Computed values

At the transition-state theory on ωB97M-V//r2SCAN+rVV10 level, the reaction C4H9S* → C4H8 + S* + H* at a full inhibitor layer of butanethiol (bound by BuSH + F* → C4H9S* + HF; 4.2 per nm²) on a-HfO2 (F coverage: 6.7 nm⁻²) (1.19 nm² cell) (remark: r2SCAN+rVV10 missed its lab check on layers' densities and losses; one patch of a glass that a learned potential made; the slab has a lower form) shows a Arrhenius activation energy of the forward reaction (250 °C) of 2.56 eV, a log10 of the rate constant of the forward reaction in s⁻¹ (250 °C) of -11.5, a log10 of the reverse rate constant in s⁻¹ (250 °C) of -1.8, a Arrhenius activation energy of desorption of the gaseous product (250 °C) of 0.50 eV and a log10 of the rate constant of desorption of the gaseous product in s⁻¹ (250 °C) of 11.4.